DFT results

| Formula | Symmetry | Functional | c44 [GPa] | Isotropic Poisson ratio (VRH) | Isotropic aggregate VP [km s⁻¹] | Shear sound speed (polycrystalline) [km s⁻¹] | Elastic-constant Debye temperature TD [K] |
|---|---|---|---|---|---|---|---|
| MgZn3Te4 | #115 | PET-OMat-S (machine-learned potential) | 23.45 | 0.309 | 3.579 | 1.882 | 199.9 |